| compound | symmetry | case | method | remark | result |
|---|---|---|---|---|---|
| the gas-phase ligand exchange SiCl(CH3)3 + BH3 → SiHCl(CH3)2 + BH2CH3 | - | - | PW6B95-D3(BJ)//ωB97X-D3(BJ) | not checked against measurements | activation enthalpy at 298 K relative to the separated reactants on the singlet surface 38.5 kJ/mol |
| an extra F atom in amorphous Ta2N | - | mean over cells, most stable site half filled in equilibrium with ideal F2 gas | RPBE on rescaled r2SCAN geometries | not checked against measurements; a cell of the glass isn't fully settled; a most stable site has a host atom moved to another place, and a lower one may have been missed; a learned potential made the glass | log10 of the gas pressure in bar at 25 °C -100.7; log10 of the gas pressure in bar at 100 °C -78.7; log10 of the gas pressure in bar at 400 °C -39.9 |
| underdense amorphous InGaZnO4 of density 5.53 g/cm³ | - | Ga atom (bonded to 4 O; 3.08 Å from the defect) at interstitial H (charge -1; as H on metal; nearest metals Zn at 1.7 Å, Ga at 1.8 Å, Zn at 2.2 Å, Ga at 2.9 Å and Ga at 3.1 Å) | DFT (r2SCAN) | not checked against measurements; a learned potential made the glass; usually not the lowest form at this charge; without the cell's charged background, about 0.2 eV higher per unit of positive charge; with the core hole its sign may differ | Ga 1s binding energy shift in the initial-state approximation, relative to the Ga mean in the pristine film -0.06 eV; initial-state ΔBE(Ga 1s) vs. the same atom without the defect -0.08 eV |
| α-TeO2 | - | Zn atom occupying a Te lattice site | hybrid DFT (HSE06) | the host's gap may be too narrow | (0/-2) charge transition level above the VBM 1.10 eV; (0/-2) charge transition level below the CBM 3.11 eV |
| InAs | F-43m, no. 216 | shear displacement of 1/2[1-10] across the (111) slip plane, shuffle plane, n-type with a carrier density of 2×10²⁰ cm⁻³ | PBEsol on r2SCAN geometries | not checked against measurements | unstable stacking fault energy γ_usf with in-plane relaxation also allowed 629 mJ/m² |
| gas-phase dissociative electron attachment e⁻ + AlMe2Cl → AlMeCl⁻ + CH3 | - | - | B2GP-PLYP-D3(BJ)//ωB97X-D3(BJ) | not checked against measurements | thermodynamic threshold energy at 0 K 2.02 eV |
| free pair of neutral krypton and lead atoms | - | spin treatment: unrestricted, state: lowest found | scalar-relativistic r2SCAN | - | net number of unpaired electrons at 0.8 Å 2; net number of unpaired electrons at 0.9 Å 2; net number of unpaired electrons at 1 Å 2; net number of unpaired electrons at 1.1 Å 2; net number of unpaired electrons at 1.2 Å 2; net number of unpaired electrons at 1.3 Å 2 |
| SiH4 adsorbed on hydroxylated monoclinic HfO2(-111), with 2.3 terminal OH, 2.3 bridging OH and 2.3 H2O per nm² | - | coverage 0.76 per nm², intact | r2SCAN+rVV10 | not checked against measurements | adsorption energy E_ads (negative = exothermic) -0.38 eV |
| elementary step Ti(NH)Br3* + H* → Ti(NH)Br2* + HBr* on N/Ti-terminated TiN(100) | - | - | r2SCAN+rVV10//rev-vdW-DF2 | the same calculation in rev-vdW-DF2 missed its lab check; freeing the products takes more than this barrier; a reactant or product has no intact minimum | barrier height from the separately adsorbed reactants 2.15 eV |
| Er-substituted m-phase ZrO2 (P21/c) with an Er cation fraction of 6.25% and a compensating O-vacancy fraction of 1.56% | - | on a (111) polar-phase template at +2% epitaxial strain, in its own energetically favored orientation, one Zr30Er2O63 quasirandom configuration | DFT (r2SCAN) | not checked against measurements | mean static relative permittivity at constant strain 21.1; static permittivity normal to the film at fixed strain, with its long axis at about 55° to the film's normal, its twofold axis at about 55° to the film's normal and the normal within its obtuse angle 21.6; average high-frequency dielectric constant ε∞ 4.91; smallest principal static relative permittivity, strain-clamped 18.0; intermediate principal clamped static permittivity ε^S 22.4; greatest principal value of the static relative permittivity tensor at zero strain change 22.8 |
| free pair of neutral technetium and hafnium atoms | - | spin treatment: unrestricted, state: lowest found | scalar-relativistic r2SCAN | - | mean-square total spin ⟨S²⟩ at a distance of 0.35 Å 0.76; mean-square total spin ⟨S²⟩ at a distance of 0.4 Å 3.76; mean-square total spin ⟨S²⟩ at a distance of 0.45 Å 0.75; mean-square total spin ⟨S²⟩ at a distance of 0.5 Å 0.75; mean-square total spin ⟨S²⟩ at a distance of 0.6 Å 0.75; mean-square total spin ⟨S²⟩ at a distance of 0.7 Å 0.76 |
| wurtzite ZnO | - | pair made of a N atom occupying an O lattice site and a N atom occupying an O lattice site, charge +1, spin 1/2, about C1 symmetry, nucleus: Zn with 3 O at 1.95 to 2.00 Å and 1 Zn at 2.57 Å, 5.25 Å from the atom with the most spin | DD-PBE0 on HSE06 geometries | this charge is never the stable one | eQV_zz/h (⁶⁷Zn) 12.7 MHz; spin density integrated over the atom's Voronoi cell 0.021 electrons |
| bulk SiGe (F-43m) in which 3.12% of the germanium sites are occupied by gallium (impurity density 7.3×10²⁰ cm⁻³) | - | ordered alloy supercell, periodic charge-neutral doping, pristine r2SCAN lattice constants, SOC not included | TASK on r2SCAN geometries | not checked against measurements | EV(doped) − EV(undoped) with the host cores aligned 0.115 eV; spectral weight PKm(k) of the valence band edge state 97 %; Ga contribution to the valence band maximum 3.6 %; shift of the conduction band minimum on doping, referenced to the host atomic cores 0.060 eV; Bloch character retained by the conduction band edge 99 %; proportion of the CBM wavefunction residing on Ga 0.9 % |
| bare Ru(0001) | - | reaction MoCl5 → MoCl4* + Cl* at a full inhibitor layer of aniline (bound by aniline → C6H6N* + ½ H2; 1.9 per nm²), less one molecule per cell,, 1.57 nm² cell | optB88-vdW//r2SCAN+rVV10 | not checked against measurements; an unconfirmed saddle; other bonds change too | transition-state energy referenced to the reactants at infinite separation -5.24 eV; activation barrier relative to the adsorbed state 0.14 eV; increase in TS energy caused by the inhibitor, relative to the uninhibited surface, each at its best site -0.29 eV |
| In2O3 (space group Ia-3) with 6.25% of the In atoms replaced by La (1.9×10²¹ cm⁻³) | - | neutral dopants periodically arranged on sites of symmetry 2 with 6-fold oxygen coordination, undoped lattice constants from r2SCAN, SOC omitted | DFT (r2SCAN) | not checked against measurements; another form is close in energy, and other methods may prefer it | CB group velocity divided by that of the pristine host, corrected for supercell folding and taken at the level one electron per impurity atom would reach 1; spectral weight of the unfolded conduction band at the hypothetical EF for n = N_dopant 92 %; proportion of conduction-band wavefunction weight on La sites at EF assuming one electron per dopant 0.9 %; site-projected conduction-band weight (replaced atom, before doping, at the level reached with one electron per dopant) 3.4 % |
| rutile TiO2 with 1 Ba for Ti and 2 F for O in 8 formula units | - | lowest arrangement found, stress-free, space group Imm2 | r2SCAN+rVV10 | not checked against measurements; the rutile cell is partly reconstructed | proportion of the valence band edge derived from oxygen states 0.95; normalised weight w_Ti at the conduction band edge 0.94; normalised weight w_O at the conduction band edge 0.05 |
| NH2 overlayer on the Si-terminated (011) face of IrSi (b < a < c axis setting) | - | in-plane cell area 1.57 nm² | RPBE//rev-vdW-DF2 | not checked against measurements; the surface itself rearranges; at best metastable in rev-vdW-DF2 | E_form per adsorbate (mean, 15.3 nm⁻², reference states NH3(g), H2(g)) 0.83 eV |
| molecular H2 at an interstitial site in a-In-Zn-O (In:Zn atomic ratio 1:5) | - | averaged over sites lining the voids | HSE06 (relaxed in HSE06) + transition-state theory with r2SCAN prefactors | a learned potential made the glass; not checked against measurements | log10 of the lowest-barrier hop rate per second for H2 migration, charge 0, at 100 °C 2.6; log10 of the lowest-barrier hop rate per second for H2 migration, charge 0, at 250 °C 5.4; log10 of the lowest-barrier hop rate per second for H2 migration, charge 0, at 400 °C 6.9 |
| Co(CH2CHCH2)(CO)3 adsorbate on the Al/Co-terminated CoAl(110) facet | - | - | r2SCAN+rVV10//rev-vdW-DF2 | the same calculation in rev-vdW-DF2 missed its lab check; the slab's lower magnetic state isn't used | E_ads (negative if bound) -0.81 eV; ΔEf [Co(s), CH4(g), H2O(g), H2(g) reference] 9.61 eV |
| gas-phase ligand exchange Pt(CH3)2(cod) + AlCl3 → Pt(CH3)(cod)Cl + Al(CH3)Cl2 | - | cod: 1,5-cyclooctadiene | transition-state theory with Eckart tunneling on ωB97M-V//ωB97X-D3(BJ) | not checked against measurements; part of the path wasn't followed, so the barrier may be higher; overstated, as the saddle lies below the reactants | log10 of the high-pressure-limit rate constant (cm³ molecule⁻¹ s⁻¹) at 100 °C -10.7; log10 of the high-pressure-limit rate constant (cm³ molecule⁻¹ s⁻¹) at 200 °C -10.3; log10 of the high-pressure-limit rate constant (cm³ molecule⁻¹ s⁻¹) at 300 °C -10.4; log10 of the high-pressure-limit rate constant (cm³ molecule⁻¹ s⁻¹) at 400 °C -11.1 |
| gas-phase reaction Co(acac)3 + H2O → Co(OH)(acac)2 + Hacac | - | acac: acetylacetonato | transition-state theory on r2SCAN-D4//ωB97M-V | not checked against measurements; the saddle lies below the separated products; a ground state's spin is unsure; the products need a change of spin; the barrier from the reactants' complex may be much higher | log10 of the pseudo-first-order rate constant in s⁻¹ at 100 Pa of co-reactant and 200 °C -9.8; log10 of the pseudo-first-order rate constant in s⁻¹ at 100 Pa of co-reactant and 300 °C -7.6; log10 of the pseudo-first-order rate constant in s⁻¹ at 100 Pa of co-reactant and 400 °C -6.0 |
| Ti_6 cluster on the clean ZrN(100) surface | - | no reaction with the surface | r2SCAN+rVV10 | this method missed its lab check; its magnetic state differs between methods | energy of the heaped or upright form less the flat-lying form 0.95 eV |
| amorphous In-Ga-Zn oxide (In:Ga:Zn = 1:4:1) | - | O atom (bonded to 1 In and 2 Ga; 3.22 Å from the defect) at interstitial H (charge +1; as a hydroxyl; nearest metals Ga at 2.4 Å, Ga at 2.5 Å, Ga at 2.6 Å, Ga at 2.6 Å and In at 2.7 Å) | LAK on r2SCAN geometries | such values missed their lab check; a learned potential made the glass | ¹⁷O quadrupole coupling C_Q (eQV_zz/h) 5.05 MHz |
| Si(111) whose top-layer Si atoms each carry one H | - | etch step F2(g) → F (on a further H) + F (on a further Si), with the surface's Si-H parted, which frees HF (the first reaction of F2 near the Si-Si back bond of (*Si)SiF3), surface area of 1.15 nm² per cell | HSE06-D3(BJ)//r2SCAN+rVV10 | not checked against measurements | ΔE from the separated reactants to the product -6.88 eV |